First-principles data

DFT (r2SCAN) run on orthorhombic CaLaO(BO3) in Pnma finished: avg. Bader charge (Ca) = 1.63 e, avg. Bader charge (La) = 2.14 e, avg. Bader charge (B) = 2.39 e, avg. Bader charge (O) = -1.54 e
DFT (r2SCAN) run on orthorhombic CoNi14As in Amm2 finished: avg. Bader charge (Co) = 0.20 e, avg. Bader charge (Ni) = 0.00 e, avg. Bader charge (As) = -0.20 e
r2SCAN+rVV10 run on CsPbScCl6 in P312 finished: avg. Bader charge (Cs) = 0.90 e, avg. Bader charge (Pb) = 1.35 e, avg. Bader charge (Sc) = 2.02 e, avg. Bader charge (Cl) = -0.71 e
r2SCAN+U run on triclinic SrCuHg2F8 in P-1 finished: avg. Bader charge (Sr) = 1.73 e, avg. Bader charge (Cu) = 1.42 e, avg. Bader charge (Hg) = 1.36 e, avg. Bader charge (F) = -0.73 e
DFT (r2SCAN) run on delafossite YCuO2 in R-3m finished: avg. Bader charge (Y) = 2.23 e, avg. Bader charge (Cu) = 0.54 e, avg. Bader charge (O) = -1.39 e
r2SCAN+rVV10 run on hexagonal NaSnN in P63mc finished: avg. Bader charge (Na) = 0.82 e, avg. Bader charge (Sn) = 0.84 e, avg. Bader charge (N) = -1.66 e
DFT (r2SCAN) run on orthorhombic Y2Mg3Ga4 in Cmce finished: avg. Bader charge (Y) = 1.49 e, avg. Bader charge (Mg) = 1.44 e, avg. Bader charge (Ga) = -1.83 e
DFT (r2SCAN) run on hexagonal Y3MgAlS7 in P63 finished: avg. Bader charge (Y) = 2.07 e, avg. Bader charge (Mg) = 1.69 e, avg. Bader charge (Al) = 2.36 e, avg. Bader charge (S) = -1.46 e
DFT (r2SCAN) run on trigonal CeAlSi2 in P-3m1 finished: avg. Bader charge (Ce) = 1.38 e, avg. Bader charge (Al) = 1.83 e, avg. Bader charge (Si) = -1.61 e
r2SCAN+U run on Cs2Cr(NO3)5 in P3221 finished: avg. Bader charge (Cs) = 0.95 e, avg. Bader charge (Cr) = 1.91 e, avg. Bader charge (N) = 0.90 e, avg. Bader charge (O) = -0.55 e
DFT (r2SCAN) run on orthorhombic BaAu10Bi in Pmmm finished: avg. Bader charge (Ba) = 1.42 e, avg. Bader charge (Au) = -0.20 e, avg. Bader charge (Bi) = 0.60 e
DFT (r2SCAN) run on Y5HfIr6 in Cmmm finished: avg. Bader charge (Y) = 1.69 e, avg. Bader charge (Hf) = 1.80 e, avg. Bader charge (Ir) = -1.71 e
DFT (r2SCAN) run on monoclinic CuZn4 in Cm finished: avg. Bader charge (Cu) = -0.25 e, avg. Bader charge (Zn) = 0.06 e
r2SCAN+U run on monoclinic KV6O11 in P21 finished: avg. Bader charge (K) = 0.85 e, avg. Bader charge (V) = 2.08 e, avg. Bader charge (O) = -1.21 e
DFT (r2SCAN) run on monoclinic RbAlBP2O8(OH) in P21/c finished: avg. Bader charge (Rb) = 0.91 e, avg. Bader charge (Al) = 2.62 e, avg. Bader charge (H) = 0.60 e, avg. Bader charge (B) = 2.45 e, avg. Bader charge (P) = 3.91 e, avg. Bader charge (O) = -1.60 e
DFT (r2SCAN) run on BiSc2TaO8 in Cmmm finished: avg. Bader charge (Bi) = 2.65 e, avg. Bader charge (Sc) = 2.15 e, avg. Bader charge (Ta) = 3.07 e, avg. Bader charge (O) = -1.25 e